Computed values

Within hybrid DFT (HSE06), the point defect Ga(Hg) in ordered Cd0.25Hg0.25Zn0.5Te in No. 115 (1 in every 4 substituted) is found to have a calculated max. energy gap near E_F of 1.097 eV and a calculated electronic gap between occupied and empty levels of 0.000 eV.